First-principles data

| formula | symmetry | method | remark | result | experiment |
|---|---|---|---|---|---|
| wurtzite CdSe | P63mc, hexagonal | r2SCAN+D3 | - | frequency of the highest optical mode at Γ with LO–TO splitting 207 cm^-1 | zone-centre LO phonon 212 cm⁻¹ (wurtzite, single crystal, E1) |
| rock-salt SnTe | - | HSEsol | - | frequency of the highest optical mode at Γ with LO–TO splitting 114 cm^-1; longitudinal-optical (LO) phonon frequency at the Brillouin zone center 114 cm^-1 | zone-centre LO phonon 17.2 meV (rock salt, 4 K) |
| xenotime YPO4 | I41/amd, tetragonal | DFT-HSE06 | - | frequency of the highest optical mode at Γ with LO–TO splitting 1202 cm^-1 | - |
| zinc-blende BAs | - | DFT-r2SCAN | - | frequency of the highest optical mode at Γ with LO–TO splitting 700 cm^-1; longitudinal-optical (LO) phonon frequency at the Brillouin zone center 700 cm^-1 | zone-centre LO phonon 714 cm⁻¹ (zinc blende, Raman scattering) |
| 211 MAX phase AlTi2C | - | revTPSS | the same as without the splitting, since it is a metal in revTPSS | frequency of the highest optical mode at Γ with LO–TO splitting 662 cm^-1 | - |
| rock-salt MnO | Fm-3m | r2SCAN+U, with HSE06's ε∞ | - | frequency of the highest optical mode at Γ with LO–TO splitting 541 cm^-1; longitudinal-optical (LO) phonon frequency at the Brillouin zone center 541 cm^-1 | zone-centre LO phonon 552 cm⁻¹ (infrared reflectivity oscillator fit) |
| 211 MAX phase AlNb2C | - | revTPSS | the same as without the splitting, since it is a metal in revTPSS | frequency of the highest optical mode at Γ with LO–TO splitting 654 cm^-1 | - |
| hcp Mg | - | AM05 | the same as without the splitting, since it has no polar mode | frequency of the highest optical mode at Γ with LO–TO splitting 256 cm^-1 | - |